| Crystal | Symmetry | Case | Functional | Remark | Result |
|---|---|---|---|---|---|
| amorphous indium gallium zinc oxide with an atomic ratio of In:Ga:Zn = 2:1:2 | - | O atom (bonded to 1 In and 2 Zn; to 1 In, 1 Ga and 2 Zn without the defect; 2.60 Å from the defect) at interstitial H (charge +1; as a hydroxyl; nearest metals Zn at 2.3 Å, Ga at 2.5 Å, Zn at 2.5 Å, In at 2.7 Å and Ga at 2.9 Å) | DFT (r2SCAN) | not checked against measurements; a learned potential made the glass; without the cell's charged background, about 0.2 eV higher per unit of positive charge; with the core hole its sign may differ | initial-state ΔBE(O 1s) vs. the O mean in the defect-free film -0.10 eV; initial-state O 1s core-level binding energy shift relative to the same atom in the defect-free structure -0.42 eV |
| Ir(PF3)4 adsorbed on the Ir(111) surface precovered with 5.0 × 10^14 O atoms/cm² | - | A = 1.61 nm² | rev-vdW-DF2 | a pose with a barely broken bond is lower; an adsorbed state may be short-lived | d_min(Ir_ads-Ir_surf) 2.77 Å; smallest bond length between F of the adsorbate and Ir of the surface 2.29 Å; smallest bond length between P of the adsorbate and Ir of the surface 2.32 Å; longest Ir–P bond in the adsorbed species 2.36 Å; longest F–P bond in the adsorbed species 1.72 Å |
| amorphous-phase GeSe2 | - | one Ne atom, at one cell's bottleneck, in a ring of 10 Ge and 10 Se atoms, centred 2.5 Å from the nearest atom of the undisturbed glass, closest contact Ne to Se 2.78 Å, at the transition state | r2SCAN+rVV10 | a learned potential made the glass | highest harmonic frequency from the guest-only partial Hessian 190 1/cm; rigid-host harmonic frequency ω of guest mode 2 (in descending order of frequency) 100 1/cm |
| transition state of the gas-phase ligand exchange MoH2Cp2 + SiCl4 → MoHCp2Cl + SiHCl3 | - | along the singlet reaction coordinate | ωB97X-D3(BJ) | - | distance between the Mo and H atoms of the bond being broken 2.22 Å; MBO(Mo–H) for the breaking bond 0.20; distance between the Si and Cl atoms of the bond being broken 2.35 Å; MBO(Si–Cl) for the breaking bond 0.67; distance between the Mo and Cl atoms of the bond being made 3.05 Å; Mayer bond order of the forming Mo-Cl bond 0.33 |
| aqueous H2O2 + HCl oxidation of the Si–H bond of SiF3-H | - | 3 more explicit waters, c(etchant) = 1 mol/L, etchant preassembled, oxidation in multiple steps | ωB97M-V/C-PCM//B3LYP-D4 | this method missed its lab check | free energy of activation ΔG_act (25 °C, max. rise from reactants or any prior minimum) 107.3 kJ/mol; log10 of the per-bond transition state theory rate in s⁻¹ at 25 °C with 1 M preformed etchant complex -6.0 |
| gallium monoarsenide | - | K-on-Ga substitution (KGa) | r2SCAN with HSE06 band edges | unreliable, as a larger cell changes the relaxation energy greatly | Franck–Condon shift for hole capture at charge -2 0.34 eV |
| T4-type C adatom (directly above a second-layer C) with a dangling bond backed by three Si, near nitrided SiO2 on the polar faces of 4H-SiC | - | 0.5 Å into the amorphous SiO2 from interface 1, the Si face, (0001), of 4H-SiC against nitrided SiO2, total charge +1, reaction: C-H → bare C + H in a nearby bond | DFT (r2SCAN) | one path at one site in one model; a route with other bond changes is lower; the bonds that change differ from those named; an end point may not be fully relaxed; more than one step, with one saddle converged; the path dips below its end; only H's modes are counted; the same calculation in HSE06 missed its lab check | zero-point energy of the transition state minus that of the reactant state, with hydrogen -0.155 eV; ZPE correction to E_a,fwd with D in place of H -0.109 eV; ZPE(transition state) − ZPE(final state) for hydrogen -0.176 eV; zero-point vibrational energy correction to the reverse activation barrier, deuterium isotope -0.124 eV; ZPE(final state) − ZPE(initial state), H isotope 0.021 eV; ΔE_ZPE (reaction, D) 0.015 eV |
| amorphous In-Zn oxide (In:Zn = 1:3) | - | O atom (of a hydroxyl; neighbours Zn at 1.94 Å (which has 4 O), In at 2.06 Å (6 O); H at 0.999 Å; 1.0 Å from the defect) at interstitial H (charge +1; as a hydroxyl; nearest metals Zn at 2.3 Å, Zn at 2.5 Å, In at 2.6 Å, In at 2.9 Å and Zn at 2.9 Å) | DFT (r2SCAN) | not checked against measurements; a learned potential made the glass; includes a lasting rearrangement of the glass; without the cell's charged background, about 0.2 eV higher per unit of positive charge; with the core hole its sign may differ | initial-state ΔBE(O 1s) vs. the O mean in the defect-free film 0.08 eV; initial-state O 1s core-level binding energy shift relative to the same atom in the defect-free structure 0.42 eV |
| YAG (Y3Al5O12) | Ia-3d | C on O's site | DD-RSH-CAM | an unsure finite-size correction; the host's gap may be too wide | (4+/6+) defect level above the top of the valence band 2.97 eV; (4+/6+) defect level below the bottom of the conduction band 5.11 eV |
| cubic diamond (carbon) | - | native C interstitial (C(i)), spin magnetic moments of 1 and 0 μB in charge states -1 and -2, respectively, metastable in charge state -1 | HISS | such values missed their lab check | vertical emission energy for recombination of a conduction band electron with the defect in charge state -1 0.44 eV; vertical photoionization energy for electron emission from charge state -2 0.59 eV; vertical emission energy for radiative hole capture at charge state -2 5.43 eV; E_opt (vertical), hole photoionization to the valence band from charge -1 5.58 eV |
| HCN* → CH* + N*, Al/Cu-terminated θ-CuAl2(101) | - | - | harmonic transition-state theory on optB88-vdW//rev-vdW-DF2 | the same calculation in rev-vdW-DF2 missed its lab check on barriers; the surface itself rearranges | log10 k_f(200 °C) in s⁻¹ 4.4; log10 k_f(300 °C) in s⁻¹ 5.9; log10 k_f(400 °C) in s⁻¹ 7.0; log10 of the site-normalized backward rate constant in s⁻¹ at unit coverages, 300 °C 0.0; log10 of the reactive sticking probability at 300 °C 0.0 |
| A-lanthanum sesquioxide | - | Hf–Sr complex (HfLa–SrLa), charge +1, spin 1/2, about C1 symmetry, nucleus: O with 1 Hf at 2.01 Å and 3 La at 2.52 to 2.81 Å, part of the defect, 2.42 Å from the atom with the most spin | hybrid DFT (HSE06) | a lower, rearranged state exists | PAW-sphere p spin population of the atom 0.195 electrons |
| Si3H8* → SiH3SiHSiH3* + H* (MnP-type RhSi(011), b < a < c, Si-terminated, precovered with 12.6 Si nm⁻²) | - | A = 1.58 nm² | RPBE//rev-vdW-DF2 | not checked against measurements; the search may have missed a lower arrangement of the layer | ΔE of reaction with adsorbates at infinite separation -0.90 eV |
| interstitial N in a stack of amorphous ZrO2 between TiN(001) electrodes with 5.2 more O per nm² | - | 0.9 Å from the electrode's outer plane at interface 1, 8.6×10¹³ per cm² | LAK | one site in one model; only its sign was checked against measurements | electron Schottky barrier shift (positive if the effective work function rises) -0.05 eV |
| fluorinated monoclinic HfO2(-111) surface (18.3 F/nm²) | - | C atom (bonded to 3 H and C; one of 2 alike) of intact adsorbed iPrOH, surface coverage 0.76 nm⁻² | HSE06 ΔSCF on r2SCAN+rVV10 geometries | not checked against measurements; the surface is metastable, as it has a lower form; a bond of the surface opens | C 1s chemical shift with respect to C bonded to 3 H and C in isopropyl alcohol vapor, averaged over 2 atoms 0.43 eV |
| 3C-carborundum | - | Ru-on-Si substitution (RuSi), 3C polytype, charge +1, spin 1/2, about D2d symmetry, nucleus: Si with 4 C at 1.88 to 1.89 Å, 6.17 Å from the atom with the most spin, mean of 4 alike | PBEsol on HSE06 geometries | the isotropic part lacks core polarization | Si-29 contact hyperfine constant -1.78 MHz; anisotropic ²⁹Si hyperfine constant b (A∥ = a + 2b) -0.47 MHz |
| amorphous-phase CaMgSi2O6 | - | reaction Ca-O + NH3 → Ca-NH2 + H-O of one molecule with one Ca-O bond, scissile Ca–O bond of 2.31 Å, picked for low TS and product energy, attacked Ca bound to 6 O, leaving O bound to 1 Si and 2 Ca at angles of 108° and 132° to the bond | rev-vdW-DF2 on r2SCAN+rVV10 geometries | not checked against measurements; a learned potential made the glass; other bonds change too; the search is unsure in glasses with a metal | pre-reactive complex energy relative to the separated reactants (free molecule and empty glass) -0.27 eV |
| IrAl3 intermetallic | P63/mmc, #194 | Na3As-type, (01-10)[2-1-10] shear, other stress components relaxed | RPBE | - | Cauchy shear stress at 1.4% shear strain 0.30 GPa; Cauchy shear stress at 3.5% shear strain 0.89 GPa; Cauchy shear stress at 7% shear strain 2.20 GPa; Cauchy shear stress at 10.5% shear strain 3.31 GPa; Cauchy shear stress at 14% shear strain 5.01 GPa; Cauchy shear stress at 17.5% shear strain 6.77 GPa |
| fluorinated m-ZrO2(-111) with 18.0 F/nm² | - | reaction Zr* + 4 F* + 4 SiCl4(g) → Zr vacancy + ZrCl4(g) + 4 SiFCl3(g) at a top Zr atom (originally bonded to 6 F; already out on the surface, 6.4 Å from its lattice site), on a reconstructed surface, cell area 1.33 nm² | RPBE//r2SCAN+rVV10 | r2SCAN+rVV10 missed its lab check on which materials etch; the surface has many rebuilt forms, and lower ones may exist; the surface is metastable, as it has a lower form | ΔE_rxn per atom removed (overall reaction) 0.02 eV |
| interstitial hydrogen in amorphous gallium zinc oxide (Ga:Zn = 1:1) | - | average over samples | r2SCAN + transition-state theory | a learned potential made the glass; the activation energy is too high, to judge by measurements | lg(D / cm² s⁻¹) at 100 °C for q = +1 -16.2 |
| gaseous Zr(NH2)(NMe2)2 | - | name: amidobis(dimethylamido)zirconium | G0W0@ωB97X-D3(BJ)//ωB97X-D3(BJ) | not checked against measurements | ionisation energy of occupied level 13, counted from the highest, degenerate levels grouped 15.7 eV; ionisation energy of occupied level 14, counted from the highest, degenerate levels grouped 15.8 eV; ionisation energy of occupied level 15, counted from the highest, degenerate levels grouped 19.7 eV; ionisation energy of occupied level 16, counted from the highest, degenerate levels grouped 22.8 eV; ionisation energy of occupied level 17, counted from the highest, degenerate levels grouped 25.1 eV; ionisation energy of occupied level 18, counted from the highest, degenerate levels grouped 26.9 eV |
| aqueous conversion of [TeO(C3H2O4)(OH)4]²⁻ (octahedral, singlet, ligand bound by 1 carboxyl O) to [TeO2(C3H2O4)(OH)2]²⁻ (octahedral, singlet, ligand bound by 2 carboxyl O) | - | balanced by liquid water; ligand, in any protonation state: malonate | r2SCAN-D4/SMD//B3LYP-D4 with no outer waters | not checked against measurements | standard Gibbs energy change (ΔG°, 25 °C) 19.3 kJ/mol |
| an O vacancy with added N near the interface of orthorhombic Hf0.5Zr0.5O2(100) on amorphous Al2O3 | - | 0.0 Å into the amorphous Al2O3 from interface 1 | hybrid DFT (HSE06) | one site in one model; a lower structure may be missing; not checked against measurements | passivation energy referenced to molecular N2, negative when exothermic, with E_F at mid-gap of orthorhombic Hf0.5Zr0.5O2 1.54 eV; passivation reaction energy (negative if exothermic) from NH3, releasing 3/2 H2 (Fermi level at mid-gap of orthorhombic Hf0.5Zr0.5O2) 2.66 eV |
| bixbyite diindium trioxide | - | Hf–Mg complex (HfIn–MgIn), charge +1, spin 1/2, on the In site with 6 O at a mean 2.18 Å and the In site with 6 O at a mean 2.19 Å, about C1 symmetry, nucleus: Hf with 6 O at 2.04 to 2.18 Å, part of the defect, 4.98 Å from the atom with the most spin | hybrid DFT (HSE06) | the isotropic part lacks core polarization | smallest-magnitude principal value of the ¹⁷⁷Hf hyperfine tensor -0.10 MHz; ¹⁷⁷Hf principal hyperfine coupling constant (middle by magnitude) 0.10 MHz; ¹⁷⁷Hf A-tensor eigenvalue of largest magnitude -0.11 MHz |